formula; symmetry; theory; formation energy [eV per atom]
Li2Au; I41/amd; r2SCAN; -0.45
CuNi2Zr2; C2/c; PBEsol; -0.36
InCuCo4; F-43m; r2SCAN; 0.18
Pd4NbTa; Cmmm; HSE06; -0.56
Mo3V2Ta; I4/mmm; PET-MAD-S 1.6 (machine-learned potential); -0.12
C6H8I4Hg2N2; P-1; HSE06+D3(BJ); -0.24
ZrSeTe; C2/m; r²SCAN+rVV10; -1.30
lithium tetraselenophosphate; I-42m; PBEsol; -0.74